Formula	Symmetry	Case	Functional	Result	experiment
Ca₃RhIn₃Ge₂	No. 189	-	HSE06	calculated band gap 0.00 eV	-
GeHfO₃	No. 160	tantalum substituting for hafnium (Ta_Hf), 1 out of 9	HSE06	calculated widest gap near the Fermi level 3.061 eV; calculated gap between filled and empty levels 1.675 eV; net spin moment of the cell 1 μB; largest spin moment on one atom 0.424 μB	-
TiSi2-type titanium digermanide	-	(010) surface plane, d_slab = 6.4 Å	r2SCAN	calculated band gap 0.00 eV	bulk TiGe2 (Fddd): band gap = 0 eV (metallic, no gap)
LaCoBN	P4/nmm	(100) surface, 16.6 Å film	PBEsol+DMFT	largest lasting moment of a d shell in the paramagnet 0.222 μB; largest instantaneous moment of a d shell 1.424 μB; mass enhancement of the quasiparticles 1.216	-